At the rev-vdW-DF2 level, Mo2 Se8 Ta1 W1 [P3m1] shows a density of states within about 0.4 eV of the Fermi energy of 0.204 states/eV per atom.

According to r2SCAN+rVV10, Re1 S4 W1 [Pm] has a density of states within about 0.4 eV of the Fermi energy of 0.263 states/eV per atom.

According to r²SCAN, Ag5 Eu1 K1 Pd5 [Cmm2] (remark: doubtful) has a density of states within about 0.4 eV of the Fermi energy of 0.604 states/eV per atom and a spin polarization near the Fermi level of 54.62 %.

According to rev-vdW-DF2, Ta3Nb3C2P4 [P-3m1] has a density of states within about 0.4 eV of the Fermi energy of 0.652 states/eV per atom.

At the r²SCAN level, PtNiSi2 [Pm] (+1.5% shear strain between [100] and [010]) shows a density of states within about 0.4 eV of the Fermi energy of 0.277 states/eV per atom, a strain energy per atom of 0.893 meV/atom and a stress in shear of 1.393 GPa.

At the r²SCAN level, Hf3 N7 Ti4 [Immm] shows a density of states within about 0.4 eV of the Fermi energy of 0.369 states/eV per atom.

According to GGA-PBEsol, Al2 Be2 Ni1 Zn1 [Pm] has a density of states within about 0.4 eV of the Fermi energy of 0.323 states/eV per atom.

According to GGA-PBEsol, Bi1 Cs1 O8 Re2 [P-3m1] (+3% biaxial strain parallel to (0001), zero out-of-plane strain) has a density of states within about 0.4 eV of the Fermi energy of 0.500 states/eV per atom, a strain energy per atom of 6.302 meV/atom and an average in-plane normal stress (+ tensile, − compressive) of 1.691 GPa.

According to r²SCAN, Pd1 Se1 [P42/m] (uniaxial strain ε = -1.2% along [110]) has a density of states within about 0.4 eV of the Fermi energy of 0.147 states/eV per atom.

At the GGA-PBE level, InNa7O4 [C2/m] shows a density of states within about 0.4 eV of the Fermi energy of 0.194 states/eV per atom.

According to r²SCAN, Ge4 Hf1 Si4 Ti2 Zr1 [C222] (uniaxial strain ε = -1.5% along [010]) has a density of states within about 0.4 eV of the Fermi energy of 0.323 states/eV per atom, a strain energy per atom of 3.883 meV/atom and a uniaxial tensile stress (negative in compression) of -5.123 GPa.

At the RPBE level, Cu4 K3 Mo4 N8 Na1 [I-4m2] (6 GPa) shows a density of states within about 0.4 eV of the Fermi energy of 0.533 states/eV per atom.

At the AM05 level, NiCo2PtAl2 [P-4m2] shows a density of states within about 0.4 eV of the Fermi energy of 1.130 states/eV per atom, a spin polarization near the Fermi level of -63.99 % and a maximum spin magnetic moment on a single atom of 1.862 Bohr magnetons.

At the GGA-PBE level, Al1 Mo2 N6 Zr3 [P3m1] shows a density of states within about 0.4 eV of the Fermi energy of 0.356 states/eV per atom.

At the GGA-PBE level, Al1 C1 Cr1 Ti1 [P-6m2] (P3m1 atomic arrangement with 0% mixed pairs) shows a density of states within about 0.4 eV of the Fermi energy of 0.599 states/eV per atom.

According to r2SCAN+D4, Na9Ga4 [Cmcm] (-4.5% biaxial strain in the (001) plane, other dimensions held) has a density of states within about 0.4 eV of the Fermi energy of 0.408 states/eV per atom.